Simulation summary

Within HSE06, monoclinic Sc₂GaN₃ [C2/c] (on the lattice of Sc2InN3) is found to have a calculated E_gap of 2.14 eV.